Simulation summary

1. amorphous indium zinc oxide with an atomic In:Zn ratio of 5:1, In atom (neighbours O at 2.02, 2.05, 2.11, 2.22 and 2.23 Å; nearest metal In at 3.26 Å; 2.85 Å from the defect) at interstitial H (charge +1; as a hydroxyl; nearest metals In at 2.6 Å, In at 2.8 Å, In at 2.9 Å, In at 2.9 Å and In at 3.1 Å): DFT (r2SCAN) (remark: not checked against measurements; a learned potential made the glass; without the cell's charged background, about 0.2 eV higher per unit of positive charge; with the core hole its sign may differ) initial-state indium 1s core-electron binding energy minus its mean value in the film without defects 0.22 eV, defect-induced initial-state shift in the In 1s binding energy of the same atom 0.29 eV
2. initially clean Ru(10-10) after adsorption of 2.2 F atoms per nm², reaction F(g) → F(surface), surface unit cell of 0.92 nm²: RPBE//r2SCAN+rVV10 (remark: r2SCAN+rVV10 missed its lab check; not fully relaxed; r2SCAN+rVV10's magnetism here may be an artefact) average reaction energy from zero to this coverage -4.05 eV
3. otherwise clean (110)-oriented InAs surface, reaction Ga(CH3)2* → GaCH3* + CH3* (decomposition of an adsorbed fragment; the group's CH3 moves to a surface In atom that is bonded to its site, and its Ga atom bonds to a surface As atom that is two bonds from its site) at two bonded surface atoms (In-CH3 and As-Ga(CH3)2), surface cell area 1.57 nm²: transition-state theory on RPBE//r2SCAN+rVV10 (remark: r2SCAN+rVV10 missed its lab check on barriers) log10 of the rate constant in s⁻¹ at 400 °C 6.8, log10 of the rate constant in s⁻¹ at 550 °C 7.9, log10 of the rate constant in s⁻¹ at 700 °C 8.7
4. the reaction H2O* → OH* + H* on Ir(211) precovered with 1.8 CH2CHCH2 per nm², 1.09 nm² cell: rev-vdW-DF2 (remark: not checked against measurements) ΔEr (each adsorbed species calculated separately) -0.74 eV
5. ordered Hf0.5Zr0.5O2 (space group Pc), Ti_Hf-La_Hf pair, polar orthorhombic phase, Hf and Zr in alternate (001) planes, charge -1, atom: O with 1 Hf at 2.05 Å, 2 Zr at 2.08 to 2.15 Å and 1 Ti at 2.58 Å, 2.6 Å from the defect: r2SCAN ΔSCF (remark: such values missed their lab check) oxygen 1s core-electron binding energy minus its value at the same site in the defect-free lattice -0.58 eV, O 1s BE shift referenced to the mean over O sites in the pristine host -0.36 eV, O 1s initial-state CLS vs. the equivalent site in defect-free bulk -0.52 eV, final-state contribution to the O 1s core-level shift relative to the same site in the perfect crystal -0.06 eV
6. monoclinic hafnium dioxide, Y_Hf-N_O pair, charge +3, spin 1/2, on the O site with 3 Hf at a mean 2.08 Å, about C1 symmetry, nucleus: O with 1 N at 1.36 Å and 3 Hf at 2.26 to 2.36 Å, 1.36 Å from the atom with the most spin: r2SCAN on HSE06 geometries ¹⁷O quadrupole coupling constant -12.2 MHz, net unpaired spin inside the atomic Voronoi polyhedron 0.115 electrons
7. GaN (gallium mononitride), Li_Ga center, neutral defect with 2 unpaired electrons, concentration 1 × 10²⁰ cm⁻³, directionally averaged: HSE06 (partly with r2SCAN force constants) + T-matrix and Boltzmann transport (remark: the same calculation in r2SCAN missed its lab check; leaves out scattering by the defect's spin or reorientation; the change in the bonds probably reaches beyond the atoms calculated; from a small supercell, whose images affect the defect strongly; rough, as its distortion may be an artifact of one k-point) κL (300 K, boundary MFP 20 nm) 15.0 W m⁻¹ K⁻¹, κL (300 K, boundary MFP 100 nm) 28.8 W m⁻¹ K⁻¹, κL (300 K, boundary MFP 1000 nm) 49.7 W m⁻¹ K⁻¹
8. amorphous In-Ga-Zn oxide (In:Ga:Zn = 5:1:6), Ga atom (bonded to 4 O; 3.06 Å from the defect) at interstitial H (charge +1; as a hydroxyl; nearest metals In at 2.6 Å, Zn at 2.7 Å, In at 2.8 Å, In at 2.8 Å and Ga at 2.9 Å): DFT (r2SCAN) (remark: such values missed their lab check; a learned potential made the glass) nuclear quadrupole coupling constant C_Q of ⁷¹Ga -16.6 MHz, quadrupolar asymmetry 0.73
9. amorphous In-Ga-Zn-O (In:Ga:Zn = 1:1:2), O atom (neighbours Ga at 1.84 Å (which has 4 O), Zn at 1.95 Å (4 O), In at 2.04 Å (5 O); 2.58 Å from the defect) at interstitial H (charge -1; as H on metal; nearest metals Zn at 1.7 Å, Ga at 1.7 Å, Zn at 2.6 Å, Ga at 3.2 Å and In at 3.3 Å): LAK on r2SCAN geometries (remark: such values missed their lab check; a learned potential made the glass; usually not the lowest form at this charge; includes a lasting rearrangement of the glass) ¹⁷O quadrupolar coupling constant C_Q 3.89 MHz, quadrupolar asymmetry 0.44
10. bare W(110) surface, ordered monolayer of the carboxylic acid C11H5F17O2 (R-COOH → RCOO* + ½ H2, R = 1H,1H,2H,2H-perfluorodecyl): optB88-vdW on rev-vdW-DF2 geometries (remark: this kind of calculation missed its lab check; at one density or more, a carboxylate has bent over, and binds through its carbon too) packing density with the lowest energy per molecule among 2.36, 2.83 and 3.54 3.54 molecules/nm²
11. Si0.5Ge0.5(100)-(2×1) slab whose dimer atoms each carry one H, surface Si atom (bonded to 2 Si and Ge, and to Zn of the adsorbate; level with the adsorbate-free surface's top heavy atom) beside the adsorbed product of the step Si-H* + ZnEt2 → Si-ZnEt* + C2H6, 0.82 nm⁻² coverage: HSE06 ΔSCF on r2SCAN+rVV10 geometries (remark: its lab check passed, but had no case like this; one random arrangement of the alloy; the product may have lower forms) Si 2p3/2 BE (vs. E_vac of the adsorbate-free surface, one-point calibration to experiment) 103.77 eV, ΔBE(Si 2p3/2) vs. the substrate peak -0.23 eV
12. amorphous In-Ga-Zn-O (In:Ga:Zn = 2:1:2), O atom (bonded to 1 In and 2 Ga; 3.55 Å from the defect) at an O vacancy (charge +2; the missing O was bonded to 1 In, 1 Ga and 2 Zn; nearest metals Ga at 2.1 Å, Zn at 2.4 Å, In at 2.6 Å, Zn at 2.8 Å and In at 3.1 Å): HSE06 on r2SCAN geometries (remark: such values missed their lab check; a learned potential made the glass; includes a lasting rearrangement of the glass) ¹⁷O quadrupolar coupling constant C_Q 4.12 MHz
13. a-GeSe2, reaction Se-Se + H2 → Se-H + H-Se of one molecule with one Se-Se bond, typical single bond, r = 2.34 Å, attacked Se (1 Se, 1 Ge), leaving Se (1 Se, 1 Ge, 102° to the bond): r2SCAN+rVV10 (remark: a learned potential made the glass) ΔE_ZPE (free gas + empty glass → pre-reactive complex) 0.11 eV, ΔE_ZPE for the reaction (starting from the free gas and the empty glass) 0.12 eV
14. single Nb adatom on uncoated MgO(100): transition-state theory on HSE06//r2SCAN+rVV10 with r2SCAN+rVV10's prefactor (remark: the same calculation in r2SCAN+rVV10 missed its lab check on barriers) rate constant k_hop(25 °C) per path, easiest direction 150 s⁻¹, rate constant k_hop(100 °C) per path, easiest direction 14000 s⁻¹, rate constant k_hop(250 °C) per path, easiest direction 2.3e+06 s⁻¹, rate constant k_hop(400 °C) per path, easiest direction 3.9e+07 s⁻¹
15. the reaction Pt(CH3)2(cod)(g) + CH3CH(CH3)OH(g) → Pt(s) + CH3C(CH3)O(g) + 5 C2H2(g) + 5 H2(g), cod: 1,5-cyclooctadiene: rev-vdW-DF2 (remark: this method missed its lab check, putting depositions too far uphill) electronic reaction energy ΔEr 13.34 eV, reaction free energy ΔG(T = 200 °C, pi = 1 bar for each gas) 5.38 eV, reaction free energy ΔG(T = 300 °C, pi = 1 bar for each gas) 4.03 eV, reaction free energy ΔG(T = 400 °C, pi = 1 bar for each gas) 2.66 eV
16. bare Mo(110), band of the antisymmetric W-C stretch of C bonded to O and W (one mode per cell) at the reacting site after the step W(CO)6 → W(CO)5* + CO*, 1.1 nm² cell: rev-vdW-DF2 (remark: such values missed their lab check in r2SCAN+rVV10; the product may have lower forms) harmonic frequency ω 402 cm-1
17. α-cristobalite SiO2(101) with 4.9 single silanols per nm², band of the scissor of CH2 bonded to C and N (mixed with the antisymmetric deformation of CH3 bonded to C; one mode per cell) at the reacting site before the step O-Hf(NEtMe)(OH)2* + H2O → O-Hf(OH)3* + HNEtMe (earlier: Hf(NEtMe)4 binds at O-H and loses NEtMe as HNEtMe, then H2O replaces the grafted group's NEtMe with OH, releasing HNEtMe (twice)), 1.6 nm² cell: r2SCAN+rVV10 (remark: not checked against measurements) surface-normal component of the infrared intensity per cell 0.7 km/mol
18. amorphous indium gallium oxide with an atomic In:Ga ratio of 3:1, O atom (bonded to 3 In and 1 Ga; 3.09 Å from the defect) at an O vacancy with one H 3.6 Å away (charge -1; as H on metal; the missing O was bonded to 3 In and 1 Ga; the metals nearest to the vacant site are Ga at 1.3 Å, In at 1.7 Å, In at 2.6 Å, In at 2.6 Å and In at 3.7 Å): DFT (r2SCAN) (remark: such values missed their lab check; a learned potential made the glass; metals trap two of the electrons, and in HSE06 such forms are almost never as stable as charge +1) ¹⁷O quadrupolar coupling constant C_Q -2.71 MHz, quadrupolar asymmetry 0.37
19. reaction Ni(dmap)2* → Ni(dmap)* + dmap* on Ni/Si-terminated NiSi(111) precovered with 7.8 Ni per nm², 1.54 nm² cell, dmap: 1-dimethylamino-2-propoxide: rev-vdW-DF2 (remark: this method missed its lab check on clean surfaces' barriers; the barrier may be too high, as the path starts above the reactants' lowest state; the clean surface was searched harder than the layer; DFT didn't follow the whole path; it binds differently on the clean surface) transition-state energy relative to that on the clean surface, both referenced to the gas phase 1.56 eV
20. D1a Ni4W, monocrystalline with (110) top facet, current flow along [001], zero surface specularity: r2SCAN + a Boltzmann size-effect model (remark: not checked against measurements; its bulk resistivity comes from a calculation that missed its lab check) resistivity at 295 K for a film thickness of 5 nm 25.9 μΩ-cm, resistivity at 295 K for a film thickness of 10 nm 21.9 μΩ-cm, resistivity at 295 K for a film thickness of 20 nm 20.0 μΩ-cm
21. amorphous In-Ga-Zn-O (In:Ga:Zn = 1:3:6), Ga atom (bonded to 4 O; 2.44 Å from the defect) at interstitial H (charge -1; as H on metal; nearest metals Zn at 1.7 Å, Ga at 1.9 Å, Zn at 2.1 Å, Ga at 2.4 Å and Zn at 2.9 Å): DFT (r2SCAN) (remark: not checked against measurements; a learned potential made the glass; usually not the lowest form at this charge; without the cell's charged background, about 0.2 eV higher per unit of positive charge; with the core hole its sign may differ) initial-state gallium 1s core-electron binding energy minus its mean value in the film without defects 0.07 eV, defect-induced initial-state shift in the Ga 1s binding energy of the same atom -0.01 eV
22. amorphous indium gallium oxide with an atomic In:Ga ratio of 2:1, O atom (bonded to 4 In at 2.12 to 2.39 Å), defect-free, melt-quenched sample 3: HSE06 on r2SCAN geometries (remark: such values missed their lab check; a learned potential made the glass) ¹⁷O quadrupolar coupling constant C_Q -3.44 MHz
23. O vacancy with added H and F near the interface of nitrided SiO2 on the polar faces of 4H-SiC, d = 0.9 Å into nitrided a-SiO2, interface 1 (4H-SiC Si face, (0001)): HISS (remark: one site in one model; not checked against measurements) Eb (>0 bound, free-atom H and F reference), q = +2 conserved 9.27 eV, Eb (>0 bound, free-atom H and F reference), q = +1 conserved 8.22 eV, Eb (>0 bound, free-atom H and F reference), q = 0 conserved 8.53 eV, binding energy (positive if bound) relative to a free H atom and a free F atom (Fermi level at the VBM of 4H-SiC) 9.27 eV, binding energy (positive if bound) relative to a free H atom and a free F atom (Fermi level at mid-gap of 4H-SiC) 8.53 eV, binding energy (positive if bound) relative to a free H atom and a free F atom (Fermi level at the CBM of 4H-SiC) 8.53 eV
24. the reaction Zr(CH3O)(MeCp)2(CH3)(g) + 2 SiH4(g) → ZrSi2(s) + 2 cyclo[C(CH2)CHCHCHCH](g) + 1/2 C2H2(g) + CO(g) + 15/2 H2(g): RPBE//rev-vdW-DF2 (remark: this method missed its lab check, putting depositions too far uphill) electronic reaction energy ΔEr 6.41 eV, reaction free energy ΔG(T = 200 °C, pi = 1 bar for each gas) 0.54 eV, reaction free energy ΔG(T = 300 °C, pi = 1 bar for each gas) -0.47 eV, reaction free energy ΔG(T = 400 °C, pi = 1 bar for each gas) -1.49 eV